TaMo2N3 (R32)
functional: DFT-r2SCAN
volume: 10.3 Å³ per atom